Simulation summary

crystal & space group & case & method & remark & formation energy [eV] \\
\hline
Mo₃WN₂ & P4̄m2, #115 & neutral Mo vacancy (site 3 of 3), 24-atom cell, from the pure elements & rev-vdW-DF2 & doubtful: it includes the strain energy of another functional's geometry & 1.2 \\
double perovskite NbLuSr₂O₆ & - & neutral Lu vacancy, 40-atom cell, from the pure elements & MS0 & doubtful: it includes the strain energy of another functional's geometry & 12.8 \\
Au₂Pt & P3̄m1, #164 & neutral O interstitial, 27-atom cell, Pt-rich & rMS-RPBEl & doubtful: it includes the strain energy of another functional's geometry & 2.2 \\
InPd₂O₄ & I4₁/a, #88 & neutral In vacancy, 28-atom cell, from the pure elements & r²SCAN+SOC & doubtful: it includes the strain energy of another functional's geometry & 8.0 \\
lutetium disilicate & P2₁/m, #11 & neutral O vacancy (site 1 of 5), 44-atom cell, from the pure elements & HSE06 & - & 5.9 \\
Zr₆C₃O₂ & C2/m, #12 & neutral C vacancy (site 1 of 2), 33-atom cell, from the pure elements & LDA & doubtful: it includes the strain energy of another functional's geometry & 2.9 \\
AuTeH & P-1 & neutral Au vacancy (2-fold site), 36-atom cell, from the pure elements & PET-MAD-S 1.6 (machine-learned potential) & doubtful: it includes the strain energy of another functional's geometry & 0.8 \\
Ba2Pd6SnSb & C2/m & neutral Ba vacancy, 30-atom cell, from the pure elements & r2SCAN & - & 4.1 \\
MnTlCs₂Cl₆ & Fm3̄m, #225 & neutral antisite Tl on the Cs sublattice, 40-atom cell, from the pure elements & r2SCAN & - & 2.6 \\
GaRuY & P6̄m2, #187 & neutral Y vacancy, 36-atom cell, from the pure elements & rev-vdW-DF2 & doubtful: it includes the strain energy of another functional's geometry & 3.7 \\
AlB2P2As & Cmc21 & neutral B-on-As antisite, 72-atom cell, from the pure elements & r2SCAN & - & 2.2 \\
Ta₄BaLi₃O₁₂ & Im3̄, #204 & neutral O vacancy, 40-atom cell, from the pure elements & r2SCAN & - & 7.0 \\
Au5Ag & Amm2 & neutral Au vacancy (site 3 of 5), 36-atom cell, Ag-rich & r2SCAN & - & 0.6 \\
AlGa₄In₂As₇ & R3m, #160 & neutral antisite In on the Al sublattice, 56-atom cell, from the pure elements & r2SCAN & - & 0.5 \\
Al₂SrAs₂ & R3̄m, #166 & neutral Al self-interstitial, 35-atom cell, from the pure elements & LAK & doubtful: it includes the strain energy of another functional's geometry & 2.9 \\
lithium yttrium double tungstate & P2/c, #13 & neutral O vacancy (site 4 of 4), 48-atom cell, from the pure elements & PBEsol & - & 5.1 \\